DFT results

r2SCAN run on WMo₂ (C2/m) finished: electronic DOS at the Fermi energy = 0.48 per eV per atom
r2SCAN run on Y₃IrGa₃Si₂ (P6̄2m) finished: electronic DOS at the Fermi energy = 0.22 per eV per atom